DFT results

crystal & case & functional & remark & result \\
\hline
bond cleavage in Mo(NH)Br* yielding Mo(NH)* and Br* on the Mo/N-terminated (001) facet of β-phase Mo2N & - & rev-vdW-DF2 & this method missed its lab check; the saddle has no imaginary mode on a rigid slab; the program warned about an electronic state & activation barrier from the adsorbed reactant 0.74 eV \\
surface reaction CCHCHCHCCHCHC_ads → CCHCHCHC_ads + CHCHC_ads on Rh(111) with a N precoverage of 4.0 × 10¹⁴ atoms/cm² & 1.01 nm² cell & optB88-vdW//rev-vdW-DF2 & the same calculation in rev-vdW-DF2 missed its lab check on clean surfaces' barriers; the layer rearranges into a higher form than its reference, and a lower one may exist & activation barrier from the adsorbed reactant 1.23 eV; reverse activation barrier from the separately adsorbed products 1.11 eV; energy of the transition state less that on the clean surface, both relative to the gas 0.92 eV \\
SiH2Cl* → SiHCl* + H* on the Si-terminated C54-TiSi2(111) surface & - & optB88-vdW//rev-vdW-DF2 & the same calculation in rev-vdW-DF2 missed its lab check & activation barrier from the adsorbed reactant 0.25 eV \\
loss of one H atom from adsorbed Si2H6 to the Mo(110) surface, leaving SiH3SiH2* and H*, at a N(CH3)2 precoverage of 4.5 per nm² & 1.12 nm² cell & rev-vdW-DF2 & this method missed its lab check on clean surfaces' barriers; it may split as it lands; the saddle is mainly another motion than the bond's breaking & activation barrier from the adsorbed reactant 0.91 eV \\
fragmentation of adsorbed Al(C2H5)F2 into AlF2 and C2H5 adspecies on Al-terminated Al3Ta(110) & - & rev-vdW-DF2 & this method missed its lab check & activation barrier from the adsorbed reactant 0.88 eV; energy of the transition state relative to the gas-phase reactant -1.28 eV \\
BC_ad → B_ad + Cad on iridium (111) & - & optB88-vdW//rev-vdW-DF2 & the same calculation in rev-vdW-DF2 missed its lab check & activation barrier from the adsorbed reactant 0.95 eV \\
decomposition of surface-bound N2 to 2 surface-bound nitrogen atoms on the Ru(10-11) facet & - & RPBE//rev-vdW-DF2 & - & activation barrier from the adsorbed reactant 0.86 eV; energy of the transition state relative to the gas-phase reactant 0.78 eV \\
CH2CCH2(ads) → CH2CCH(ads) + H(ads) on RhAl(110) with mixed Al/Rh termination & - & optB88-vdW//rev-vdW-DF2 & the same calculation in rev-vdW-DF2 missed its lab check & activation barrier from the adsorbed reactant 0.94 eV; energy of the transition state relative to the gas-phase reactant -0.63 eV \\
cleavage of adsorbed CHCC into CHC* and C* at the PtSi(011) surface terminated by Si atoms (Miller indices for b < a < c) & - & RPBE//rev-vdW-DF2 & the surface itself rearranges & activation barrier from the adsorbed reactant 2.70 eV \\
SiCl3OC(CH3)(CHC(CH3)(O))* → acac* + SiCl3* on the Si-terminated IrSi(011) surface (b < a < c) & acac: acetylacetonate & optB88-vdW//rev-vdW-DF2 & the same calculation in rev-vdW-DF2 missed its lab check; a lower, chelated state may have been missed & activation barrier from the adsorbed reactant 1.82 eV \\
Ti(CH3)Cl(ads) → Ti(CH3)(ads) + Cl(ads) on TiN(100) with mixed N/Ti termination & - & RPBE//rev-vdW-DF2 & - & activation barrier from the adsorbed reactant 1.51 eV \\
the reaction SiHI2* → SiI2* + H* on Ni/Si-terminated NiSi(010) (axes b < a < c) & - & rev-vdW-DF2 & this method missed its lab check; a bond is so stretched that an adsorbate may be little more than its pieces; the barrier may be far too high, as the path may not begin at the reactant's lowest pose & activation barrier from the adsorbed reactant 0.33 eV \\
SiFI2(ads) → SiFI(ads) + I(ads) on Si-terminated tetragonal MoSi2(112) & - & r2SCAN+rVV10//rev-vdW-DF2 & the same calculation in rev-vdW-DF2 missed its lab check & activation barrier from the adsorbed reactant 0.05 eV \\
splitting of surface-bound Ta(NH)Br into surface-bound TaBr and NH on the nitrogen-terminated (10-11) face of the epsilon phase of TaN & - & rev-vdW-DF2 & this method missed its lab check; the saddle has no imaginary mode on a rigid slab & activation barrier from the adsorbed reactant 0.79 eV \\
CH2C(CH2)NH2(ads) → CH2C(CH2)NH(ads) + H(ads) on Si-terminated NiSi2(111) & - & optB88-vdW//rev-vdW-DF2 & the same calculation in rev-vdW-DF2 missed its lab check & activation barrier from the adsorbed reactant 0.77 eV \\
OC(O)C(O)CC(O)O* → CC(O)C(O)O* + CO2* on Cu(111) & - & rev-vdW-DF2 & this method missed its lab check & activation barrier from the adsorbed reactant 0.71 eV \\
reaction Al(CH3CH(CH2)CH3)3* → Al(CH3CH(CH2)CH3)2* + CH3CH(CH2)CH3* on Al-terminated RuAl(100) & - & optB88-vdW//rev-vdW-DF2 & the same calculation in rev-vdW-DF2 missed its lab check & activation barrier from the adsorbed reactant 0.49 eV; energy of the transition state relative to the gas-phase reactant -1.16 eV \\
reaction Ru(Me-amd)(CO)2* → Ru(CO)2* + Me-amd* on Ru/Si-terminated CsCl-type RuSi(110) & Me-amd: N,N'-dimethylacetamidinate & r2SCAN+rVV10//rev-vdW-DF2 & the same calculation in rev-vdW-DF2 missed its lab check; the saddle has no imaginary mode on a rigid slab; the surface itself rearranges & activation barrier from the adsorbed reactant 0.58 eV \\
loss of one H atom from adsorbed CH2NH to the Ni(111) surface, leaving CHNH* and H* & - & RPBE//rev-vdW-DF2 & - & activation barrier from the adsorbed reactant 0.32 eV; energy of the transition state relative to the gas-phase reactant -0.08 eV \\
Ti(C6H6)* → Ti* + C6H6* on the Al-terminated (110) surface of Al3Ti & - & rev-vdW-DF2 & this method missed its lab check; the saddle has no imaginary mode on a rigid slab & activation barrier from the adsorbed reactant 2.30 eV \\
reaction Ni(acac)2* → Ni(CH3C(O)CC(CH3)O)(acac)* + H* on Al/Ni-terminated NiAl(110) precovered with 1.2 acac per nm² & 1.64 nm² cell, acac: acetylacetonate & rev-vdW-DF2 & this method missed its lab check on clean surfaces' barriers & activation barrier from the adsorbed reactant 1.59 eV; energy of the transition state less that on the clean surface, both relative to the gas -0.15 eV \\